Simulation summary

r2SCAN+D3(BJ)-ATM run on Zn4P6N12O (I-43m, No. 217) finished: calculated widest DOS gap near the Fermi level EF = 3.554 eV, calculated occupied-unoccupied gap = 3.554 eV
HSE06 hybrid DFT run on spinel cadmium indium selenide, neutral indium-on-cadmium antisite defect, 28-atom host supercell finished: calculated widest DOS gap near the Fermi level EF = 0.669 eV, calculated occupied-unoccupied gap = 0.000 eV [experiment: undoped CdIn2Se4 (phase not stated): band gap = 1.55 eV (298 K)]
HSE06 hybrid DFT run on Ca2Zn2As3 (P-1, No. 2), indium substitutional on zinc (site 1 of 2), 1 out of 8 finished: calculated widest DOS gap near the Fermi level EF = 0.376 eV, calculated occupied-unoccupied gap = 0.000 eV
r2SCAN meta-GGA run on calcium metavanadate (C2/m, No. 12) finished: calculated widest DOS gap near the Fermi level EF = 3.140 eV, calculated occupied-unoccupied gap = 3.140 eV